First-principles data

crystal; system; method; remark; share of the mode's kinetic energy (on an N 1.79 Å from the defect's Si); share of the mode's kinetic energy (on the defect's Si)
wurtzite GaN; scandium–silicon defect pair (Sc_Ga–Si_Ga), charge +1, C1 symmetry, local vibrational mode: the 4th highest of 7, mainly a stretch of N-Si; DFT-r2SCAN; may lie within the host's longitudinal optical band; 0.48; 0.18